Calculated properties

crystal & case & functional & remark & result \\
\hline
amorphous In-Ga-Zn oxide (In:Ga:Zn = 10:1:1) & O atom (of those within 4 Å) whose 1s level changes most at an O vacancy holding two H (charge 0) & HSE06 ΔSCF on r2SCAN geometries & not checked against measurements; a learned potential made the glass; some sites include a lasting rearrangement of the glass & core-level O 1s binding-energy shift (relative to its element's mean in the defect-free film, mean over 7 sites) -0.05 eV; core-level O 1s binding-energy shift (relative to its element's mean in the defect-free film, lowest of 7 sites) -0.73 eV; core-level O 1s binding-energy shift (relative to its element's mean in the defect-free film, highest of 7 sites) 0.38 eV; scatter (1σ) of the core-level O 1s binding-energy shift (over 7 sites) 0.37 eV \\
amorphous In-Ga-O with In:Ga = 1:1 & O atom (neighbours Ga at 1.91 Å (which has 5 O), Ga at 1.93 Å (5 O), In at 2.31 Å (5 O), In at 2.50 Å (6 O); 2.71 Å from the defect) at interstitial H (charge -1; as H on metal; nearest metals In at 1.8 Å, In at 2.1 Å, Ga at 2.7 Å, In at 3.2 Å and Ga at 3.4 Å) & r2SCAN ΔSCF & not checked against measurements; a learned potential made the glass; usually not the lowest form at this charge; includes a lasting rearrangement of the glass; without the cell's charged background, about 0.2 eV higher per unit of positive charge & core-level O 1s binding-energy shift (relative to its element's mean in the defect-free film) -0.06 eV \\
amorphous In-Zn-O with In:Zn = 1:3 & O atom (neighbours Zn at 1.85 Å (which has 3 O), Zn at 1.89 Å (4 O), Zn at 1.89 Å (4 O); 3.74 Å from the defect) at an O vacancy (charge 0; the missing O was bonded to 1 In and 3 Zn; nearest metals Zn at 1.8 Å, Zn at 1.9 Å, In at 2.2 Å, Zn at 2.8 Å and Zn at 3.4 Å) & HSE06 ΔSCF on r2SCAN geometries & not checked against measurements; a learned potential made the glass & core-level O 1s binding-energy shift (relative to its element's mean in the defect-free film) -0.03 eV \\
Al$_{2}$O$_{3}$/GaN(0001) interface & O atom (bonded to 3 Al at 1.75 to 1.82 Å; 2.6 Å from the defect's centre; 3.3 Å into the amorphous Al2O3 from the interface at the N face (000-1) of GaN) at interstitial H (charge -1; 3.2 Å into the amorphous Al2O3 from the interface at the N face (000-1) of GaN) in a stack & PBEsol ΔSCF on HSE06 geometries & atoms' shifts narrowly missed their lab check; one small model of the interface; the glass has partly ordered; includes a wider rearrangement of the stack & core-level O 1s binding-energy shift (relative to the mean line inside the amorphous Al2O3 without the defect) -0.93 eV; initial-state part of the O 1s shift (relative to the mean line inside the amorphous Al2O3 without the defect) -0.94 eV; final-state (screening) part of the O 1s shift (relative to the mean line inside the amorphous Al2O3 without the defect) 0.01 eV \\
amorphous InGa$_{3}$Zn$_{2}$O$_{8}$ capped with amorphous Al$_{2}$O$_{3}$ & O atom (bonded to 3 Al at 1.74 to 1.99 Å; 2.5 Å from the defect's centre; 5.3 Å into the amorphous Al2O3 from the interface) at an O vacancy (charge +2; 5.2 Å into the amorphous Al2O3 from the interface) in a stack & HSE06 ΔSCF & atoms' shifts narrowly missed their lab check; one small model of the interface & core-level O 1s binding-energy shift (relative to the mean line inside the amorphous Al2O3 without the defect) 0.33 eV \\
amorphous indium gallium zinc oxide with an atomic ratio of In:Ga:Zn = 1:3:6 & O atom (neighbours Zn at 1.95 Å (which has 4 O), Zn at 1.99 Å (4 O), Zn at 2.01 Å (4 O), Zn at 2.11 Å (4 O)), sample 6, generated by quenching, no defect introduced & HSE06 ΔSCF on r2SCAN geometries & not checked against measurements; a learned potential made the glass & core-level O 1s binding-energy shift (relative to its element's mean in the defect-free film) -0.10 eV \\
amorphous In$_{2}$O$_{3}$ capped with amorphous HfO$_{2}$ & O atom (bonded to 2 In at 2.13 to 2.15 Å and 2 Hf at 2.18 to 2.25 Å; 2.3 Å from the defect's centre; 0.3 Å into the amorphous In2O3 from the interface) at an O vacancy (charge +2; 1.3 Å into the amorphous In2O3 from the interface) in a stack & HSE06 ΔSCF & atoms' shifts narrowly missed their lab check; one small model of the interface; includes a wider rearrangement of the stack & core-level O 1s binding-energy shift (relative to the same atom without the defect) 0.55 eV \\
amorphous Al2O3 between W(110) electrodes with 6.2 more O per nm² & O atom (bonded to 3 Al at 1.75 to 1.80 Å; 2.4 Å from the defect's centre; 3.4 Å into the amorphous Al2O3 from the electrode's outer plane) at F on O's site (1.8 Å into the amorphous Al2O3 from the electrode's outer plane) in a stack & r2SCAN ΔSCF & atoms' shifts narrowly missed their lab check; one small model of the interface; the stack has a lower, rebuilt form; includes a wider rearrangement of the stack; atoms move off their sites; the shift's zero is unsure by a few tenths of an eV & core-level O 1s binding-energy shift (relative to the mean line 3 to 5.5 Å from the metal in the amorphous Al2O3 without the defect) -0.53 eV \\
amorphous Al2O3 on amorphous InGaZn4O7 & O atom (bonded to 3 Al at 1.82 to 1.88 Å and 1 Zn at 2.23 Å; 4.6 Å from the defect's centre; 0.2 Å into the amorphous Al2O3 from the interface) at an O vacancy (charge +2; 2.2 Å into the amorphous InGaZn4O7 from the interface) in a stack & HSE06 ΔSCF & atoms' shifts narrowly missed their lab check; one small model of the interface & core-level O 1s binding-energy shift (relative to the same atom without the defect) 0.81 eV \\
β-Si$_{3}$N$_{4}$(10$\bar{1}$0) slab terminated by 4.5 NH$_{2}$ and 4.5 NH per square nanometer of surface & O atom (in CHO2; bonded to C; accepting an H bond from N) of the adsorbed product of the step NH2* + HCOOH → O2CH* + NH3, surface coverage 0.76 nm⁻² & PBEsol ΔSCF on r2SCAN+rVV10 geometries & not checked against measurements; the product may have lower forms; less sure, as electrons probably drifted into a level that the hole pulls down & core-level O 1s binding-energy shift (relative to O bonded to C in gaseous HCOOH) -2.38 eV \\
model 2 of an amorphous SiO$_{2}$ film on amorphous InGaZnO$_{4}$ & O atom (bonded to 2 Zn at 1.88 Å and 1 In at 2.09 Å; 2.9 Å from the defect's centre; 1.2 Å into the amorphous InGaZnO4 from the interface) at an O vacancy with added H (charge +1; 0.1 Å into the amorphous SiO2 from the interface) in a stack & HSE06 ΔSCF & atoms' shifts narrowly missed their lab check; one small model of the interface; includes a wider rearrangement of the stack & core-level O 1s binding-energy shift (relative to the same atom without the defect) 0.27 eV \\
gaseous sulfuryl chloride (SO2Cl2) & O atom (bonded to S; one of 2 alike), molecule in vacuo & all-electron r2SCAN ΔSCF on r2SCAN+rVV10 geometries & - & core-level O 1s binding-energy shift (relative to O bonded to 2 H in gaseous H2O) -0.40 eV \\